Simulation summary

F13 Ti3 Tl4 [C2] by r2SCAN+U → site magnetic moment (max.) 0.70 Bohr magnetons, saturation magnetization 0.10 T, energy gain of the FM state over the most stable alternative spin configuration 1 meV per magnetic atom
As3 Cu1 Zr5 [P6<sub>3</sub>/mcm] by PBE → ρ<sub>calc</sub> 7.46 g/cm^3, decomposition energy ΔE<sub>d</sub> (compound minus competing phases) 45 meV atom⁻¹, cohesive energy 5.70 eV/atom, electronic density of states at the Fermi level N(E<sub>F</sub>) 0.52 per eV per atom
Ag1 Al2 Cl7 [C2] by r2SCAN+rVV10 → total magnetic moment per atom 0.00 Bohr magnetons per atom
K2NaS3 [Amm2] by HSE06 → theoretical smallest direct band-gap energy E<sub>g</sub>,dir 2.83 eV
Sn3Br2Cl4 [Amm2] by HSE06 → theoretical E<sub>gap</sub> 3.40 eV
Cu2 Er1 In1 [Fm-3m] by PBE → ρ<sub>calc</sub> 9.43 g/cm^3, decomposition energy ΔE<sub>d</sub> (compound minus competing phases) 26 meV atom⁻¹, electronic density of states at the Fermi level N(E<sub>F</sub>) 0.36 per eV per atom
Cu6 Ni1 Zn1 [P4/mmm] by r²SCAN → volume per atom 11.5 A^3/atom
Br1 I3 Ta1 [Cm], gap: HSE06, wavelength: 589, thickness: 500 by r2SCAN+rVV10 → theoretical E<sub>P</sub> at the smallest direct gap 0.02 eV
B1 U1 [Cmcm] by r²SCAN → ρ<sub>calc</sub> 15.68 g/cm^3, cohesive energy 6.22 eV/atom, electronic density of states at the Fermi level N(E<sub>F</sub>) 0.841 per eV per atom
Cs2Ni3Se4 [Fmmm] by r²SCAN → theoretical E<sub>gap</sub> 0.85 eV
Rb3CeF6 [Fm-3m] by r²SCAN → volume per atom 23.6 A^3/atom
Au2 Se4 W1 [I-42m] by r2SCAN+rVV10 → total magnetic moment per atom 0.00 Bohr magnetons per atom
Br6 Li1 Nb1 [R-3] by r2SCAN+D4 → volume per atom 27.9 A^3/atom
WFeB [Pnma] by PBE → heat of formation -0.38 eV/atom
Al2 Ba1 O6 Si1 [P1] by r²SCAN → ρ<sub>calc</sub> 3.88 g/cm^3, decomposition energy ΔE<sub>d</sub> (compound minus competing phases) 83 meV atom⁻¹, cohesive energy 6.30 eV/atom
H8 Na6 V1 [Fm-3m] by r²SCAN → heat of formation -0.29 eV/atom